{"formula": "tetragonal V5Se2", "sg": "I4/mmm", "case": "+4.5% shear, axes [100] and [001]", "xc": "rVV10", "theoretical band gap [eV]": 0.00}
{"formula": "4H-Ag", "sg": "P6_3/mmc", "case": "-3% [0001] uniaxial strain", "xc": "HSE06", "theoretical band gap [eV]": 0.00, "lab value": "unstrained Ag (phase not stated): band gap 0 eV (a metal, no gap)"}
{"formula": "trigonal ordered Sr0.5Ca0.5O", "sg": "P-3m1", "case": "P-3m1 ordering, 25% unlike pairs", "xc": "PBEsol", "theoretical band gap [eV]": 3.01}
{"formula": "C6H3Cl3", "sg": "C2/c", "case": "-1.6% biaxial strain in the (001) plane", "xc": "r²SCAN+rVV10", "theoretical band gap [eV]": 3.83}
{"formula": "rhombohedral RaSnCl6", "sg": "R-3", "xc": "r2SCAN", "theoretical band gap [eV]": 3.20}
{"formula": "Pd3TeSSe4", "sg": "P3m1", "case": "+0.5% biaxial strain in the (0001) plane", "xc": "HSE06+D3(BJ)", "theoretical band gap [eV]": 0.00}
{"formula": "monoclinic SbNO", "sg": "Cc", "xc": "DD-r²SCANH", "theoretical band gap [eV]": 3.60}
{"formula": "monoclinic ZrV2SeS5", "sg": "Cm", "xc": "OFR2", "theoretical band gap [eV]": 0.00}
{"formula": "monoclinic ordered Hf0.25Zr0.75Se3", "sg": "Cm", "case": "+3% [010] uniaxial strain", "xc": "r²SCAN+D3(BJ)", "theoretical band gap [eV]": 0.80}
{"formula": "tetragonal TaW4Cr4", "sg": "I4/mmm", "xc": "HSE06", "theoretical band gap [eV]": 0.00}
{"formula": "La2NiHgO6", "sg": "R-3", "xc": "HSE06", "theoretical band gap [eV]": 1.75}
{"formula": "ZrTiN2", "sg": "C2", "case": "-1.5% biaxial strain in the (010) plane", "xc": "HSE06", "theoretical band gap [eV]": 0.00}